HSE06 hybrid DFT gives platinum on the tin site (Pt_Sn) in dizinc stannate [P4122] (using elemental reference phases for the atomic chemical potentials) (remark: a hybrid suits this metal reservoir poorly; not checked against measurements) a formation energy ΔEf with the Fermi level at the center of the bandgap of 3.21 eV, a most stable charge state with the Fermi level at midgap of 0.00 e, a formation energy (charge +1, Fermi level at VBM) of 2.58 eV and a formation energy (charge 0, Fermi level at VBM) of 3.21 eV.
DD-PBE0 on HSE06 geometries predicts that titanium on the gallium site (Ti_Ga) in gallium monophosphide (charge -1, spin 1, about Td symmetry, nucleus: P with 3 Ga at 2.33 Å and 1 Ti at 2.45 Å, 2.45 Å from the atom with the most spin, mean of 4 alike) has a spin-up minus spin-down electron count in the atom's Voronoi cell of 0.031 electrons.
DFT (PBEsol) gives cobalt metal [Fm-3m] (stretched along [100], otherwise unconstrained) (remark: past the first instability in PBEsol) a total magnetization per 1-atom cell under 45% tensile strain of 1.85 μ_B and a total magnetization per 1-atom cell under 47.5% tensile strain of 1.85 μ_B.
r2SCAN on r2SCAN+rVV10 geometries predicts that the reaction Si-O + H2S → Si-SH + H-O of one molecule with one Si-O bond in porous organosilicate glass (SiCOH) with a CH3:Si ratio of 2:3 (Si27C18O45H54 model) (at one Si–O–Si linkage of 144°, 1.63 Å breaking bond selected for a low-energy saddle point, target Si bonded to 3 O and 1 C, leaving O to 2 Si) (remark: not checked against measurements; the glass is a bond-switching model) has an energy of the unreacted molecule adjacent to the bond vs. the isolated molecule and guest-free glass of -0.01 eV.
HSE06 hybrid DFT predicts that N on O's site next to Sr on Zr's site in monoclinic ZrO2 [P21/c] (charge +2, spin 1/2, on the O site with 3 Zr at a mean 2.09 Å, about C1 symmetry, nucleus: Zr with 6 O at 2.07 to 2.20 Å and 1 N at 2.41 Å, 2.41 Å from the atom with the most spin) (remark: the isotropic part is numerically unsure by about 3 MHz; the isotropic part lacks core polarization) has an isotropic hyperfine parameter a for zirconium-91 of 7.10 MHz.
r2SCAN+rVV10 predicts that HfO2 (polar orthorhombic Pca2₁) doped with Li on 6.25% of the cation sublattice and charge-balanced by vacancies on 4.69% of O sites (zero stress, one Hf30Li2O61 special quasirandom structure (SQS)) has a volumetric mass density of 9.942 g/cm^3 and an effective phonon frequency of the polar modes of 278 cm^-1.
DD-PBE0 on HSE06 geometries gives Mg on Ga's site next to Si on Ga's site in beta-Ga2O3 [C2/m] (charge +1, spin 1/2, on the Ga site with 4 O at a mean 1.84 Å and the Ga site with 6 O at a mean 2.00 Å, about C1 symmetry, nucleus: Mg with 6 O at 2.00 to 2.14 Å, part of the defect, 2.14 Å from the atom with the most spin) (remark: the isotropic part lacks core polarization) a ²⁵Mg isotropic hyperfine coupling constant of 1.71 MHz and an anisotropic ²⁵Mg hyperfine coupling constant b (A∥ = a + 2b) of -0.27 MHz.
HSE06-D3(BJ)//r2SCAN+rVV10 gives the reaction PH3(g) + Cl* → PH2* + HCl(g) (exchange with a surface group; the two bonds swap partners) at a surface Si atom on Cl-Si(111) surface (A_cell = 1.15 nm²) (remark: not checked against measurements) a pre-reaction adsorption energy (negative = energetically favorable) of -0.18 eV and a reaction energy from separated reactants to separated products of 0.35 eV.
r2SCAN meta-GGA predicts that a Ga atom (neighbours O at 1.87, 1.91 and 1.94 Å; nearest metal Zn at 2.85 Å; 3.33 Å from the defect) with the most spin in its sphere at an O vacancy holding one H (charge 0; as H on metal; the missing O was bonded to 2 Ga and 2 Zn; nearest metals Zn at 1.9 Å, Ga at 2.0 Å, Zn at 2.4 Å, Ga at 2.4 Å and Zn at 3.4 Å) in amorphous gallium zinc oxide with an atomic Ga:Zn ratio of 2:1 (remark: not checked against measurements; a learned potential made the glass; it may ionize in a larger cell; this method's Ga and In couplings were 30 to 70% too small in two measured radicals; the isotropic part lacks core polarization; this form is never the stable one in HSE06) has an isotropic hyperfine parameter for ⁶⁹Ga of 2858 MHz, a principal hyperfine parameter Aii(⁶⁹Ga), smallest by absolute value of 2806 MHz, an intermediate-magnitude principal component of the gallium-69 hyperfine interaction of 2806 MHz and a ⁶⁹Ga hyperfine principal value (largest in magnitude) of 2961 MHz.
LC-ωPBE-D3(BJ)/SMD//B3LYP-D4 predicts that hydrolysis of Si(C2H5)(CH3)2-OSiH3 at the Si-O bond by H2O in water (cluster model of a silylated oxide or low-k film) (in neat water with 3 additional explicit waters, direct route without adduct formation) (remark: this method missed its lab check) has a Gibbs free energy barrier at 25 °C (largest rise from the reactants or any preceding minimum) of 137.2 kJ mol⁻¹ and a base-10 logarithm of the per-bond Eyring rate (s⁻¹) in neat water at 25 °C of -11.3.
HSE06 on r2SCAN geometries gives an O atom (bonded to 1 In and 3 Ga; 3.64 Å from the defect) at an O vacancy holding two H (charge 0; as two H on metals; the missing O was bonded to 1 In and 2 Ga; nearest metals Ga at 2.0 Å, Ga at 2.2 Å, In at 2.3 Å, Ga at 2.8 Å and Ga at 3.5 Å) in amorphous In-Ga oxide (In:Ga = 1:2) (remark: such values missed their lab check; a learned potential made the glass) a ¹⁷O quadrupolar coupling constant C_Q of 1.18 MHz.
r2SCAN meta-GGA predicts that an O atom (bonded to 1 Ga and 2 Zn; 3.64 Å from the defect) at interstitial H (charge -1; as a hydroxyl; nearest metals Ga at 2.6 Å, In at 2.7 Å, In at 2.7 Å, Zn at 2.8 Å and Zn at 2.8 Å) in amorphous 3:1:2 indium-gallium-zinc oxide (remark: not checked against measurements; a learned potential made the glass; metals trap two of the electrons, and in HSE06 such forms are almost never as stable as charge +1; includes a lasting rearrangement of the glass; without the cell's charged background, about 0.2 eV higher per unit of positive charge; with the core hole its sign may differ) has an O 1s binding energy shift in the initial-state approximation, relative to the O mean in the pristine film of -0.04 eV and a defect-induced initial-state shift in the O 1s binding energy of the same atom of 0.22 eV.
r2SCAN-D4//ωB97X-D3(BJ) predicts that the reactant complex of the gas-phase ligand exchange SiBr2(CH3)2 + Al(CH3)3 → SiBr(CH3)3 + Al(CH3)2Br (singlet) (remark: not checked against measurements) has a ΔH_298 with respect to the isolated reactants of -30.1 kJ mol⁻¹.
r2SCAN meta-GGA predicts that nickel trialuminide [Pnma] (cementite-type structure, axes c < a < b, in tension along [100], other stresses relaxed) has an elastic modulus E in the small-strain limit of 166 GPa.
r2SCAN meta-GGA gives an In atom (with a share of the trapped electrons; neighbours O at 2.09, 2.10, 2.22 and 2.26 Å; nearest metal Ga at 2.68 Å; 2.65 Å from the defect) at interstitial H (charge -1; as a hydroxyl; nearest metals Ga at 2.4 Å, Zn at 2.4 Å, In at 2.7 Å, Ga at 3.0 Å and Ga at 3.0 Å) in amorphous 1:3:2 indium-gallium-zinc oxide (remark: not checked against measurements; a learned potential made the glass; metals trap two of the electrons, and in HSE06 such forms are almost never as stable as charge +1; without the cell's charged background, about 0.2 eV higher per unit of positive charge; with the core hole its sign may differ) an In 1s binding energy shift in the initial-state approximation, relative to the In mean in the pristine film of -0.11 eV and a defect-induced initial-state shift in the In 1s binding energy of the same atom of -0.09 eV.
r2SCAN+rVV10//rev-vdW-DF2 predicts that solid Fe(C9H11O)(C5H5) (C9H11O has SMILES CCCC([O-])=C1C=CC=C1) (molecular solid, space group P212121, 4 formula units in the primitive cell) (remark: the same calculation in rev-vdW-DF2 missed its lab check on differences between like compounds) has an E_sub (no ZPE or thermal corrections) of 120.3 kJ mol⁻¹ and an enthalpy of sublimation at 298 K of 115.1 kJ mol⁻¹.
HISS gives carbon on the aluminum site (C_Al) in aluminium nitride (overall spin moment 1 μB when the defect charge is 0, 0 μB when it is -1) (remark: such values missed their lab check) a Franck–Condon relaxation energy in charge state 0 after a vertical transition from charge state -1 of 1.83 eV, a Huang–Rhys factor in charge state 0, starting from the geometry of charge state -1 of 36, an effective vibrational quantum ħΩ at charge 0 along the generalized coordinate Q between charge states 0 and -1 of 48 meV, a Franck–Condon relaxation energy in charge state -1 after a vertical transition from charge state 0 of 1.72 eV, a Huang–Rhys factor in charge state -1, starting from the geometry of charge state 0 of 21 and an effective vibrational quantum ħΩ at charge -1 along the generalized coordinate Q between charge states 0 and -1 of 80 meV.
PBEsol on HSE06 geometries predicts that a substitutional titanium atom (Ti_C) in cubic diamond (carbon) (charge +1, spin 1/2, about C1 symmetry, nucleus: Ti with 12 C at 1.81 to 2.61 Å, part of the defect and with the most spin) (remark: not checked against measurements) has a CQ(⁴⁷Ti) of 31.7 MHz.
DFT (PBEsol) predicts that a single Cr atom adsorbed at the B step edge (triangular microfacet) of Al(111) (remark: the same calculation in r2SCAN+rVV10 missed its lab check on barriers; the adatom is metastable, as it's lower once it enters or rearranges the surface; it may sink or react before it hops) has a hop barrier on the terrace at the top of the step of 0.077 eV, a ledge diffusion barrier, hopping at the foot of the step of 0.375 eV, an activation energy for hopping down over the step edge, starting at the upper edge of 0.400 eV, a ΔEES for the hopping mechanism, ETS(descent) − ETS(terrace) of 0.378 eV and a Schwoebel barrier for exchange at the step edge (descent saddle less terrace saddle) of -0.023 eV.
HISS gives As on O's site in bixbyite In2O3 [Ia-3] (net spin 0 μB at charge +5 and 1 μB at charge +4, in a metastable form at charge +5) (remark: it has rearranged away from the named sites; one charge is never the lowest (negative U); an unsure charge correction) a ΔQ (+5/+4) of 9.27 amu^½ Å and a ΔR_max between charge states +5 and +4 of 1.24 Å.
HSE06 hybrid DFT gives an O-vacancy defect near the HfO2(100) (orthorhombic)/SiO2 (amorphous) interface (z = 4.6 Å into a-SiO2 (z = 0 at interface 2), bonding neighbors: 2 Si) (remark: one site in one model; this method missed its lab check) an isotropic Si-29 hyperfine coupling constant of the atom with the largest spin density, charge state +1 of -1196.5 MHz.
binary-encounter-Bethe (BEB) theory on G0W0 levels//ωB97X-D3(BJ) gives gaseous As(NCO)3 (name: tris(isocyanato)arsine) (remark: not checked against measurements) a total cross section for ionization by electron impact at 12 eV of 0.180 Å², a total cross section for ionization by electron impact at 15 eV of 1.38 Å², a total cross section for ionization by electron impact at 20 eV of 4.29 Å², a total cross section for ionization by electron impact at 30 eV of 9.50 Å², a total cross section for ionization by electron impact at 50 eV of 14.6 Å² and a total cross section for ionization by electron impact at 70 eV of 16.2 Å².
DFT-LDA gives P21/c ZrO2 with 6.25% of the cations replaced by Ca and 12.5% by Ta (zero stress, one Zr26Ta4Ca2O64 special quasirandom structure (SQS)) a mean strain-clamped static permittivity, electronic plus ionic of 20.0, a lowest principal clamped static permittivity ε^S of 16.1, an intermediate principal static κ at fixed strain of 20.8 and a largest principal static dielectric constant at fixed strain of 22.9.
DFT-LDA gives Nb-substituted perovskite KTaO3 (1 Nb on Ta sites per 8 formula units) (stress-free, space group Pm-3m, pseudocubic axes a ≤ b ≤ c, single domain at 0 K and fixed strain) (remark: the same calculation in r2SCAN+rVV10 missed its lab check; functionals disagree on whether it's polar; the soft mode is very sensitive to the pseudopotentials) a lowest principal static dielectric constant of 412, a middle eigenvalue of the static dielectric tensor of 412 and a static dielectric constant κ along the highest-permittivity principal axis of 412.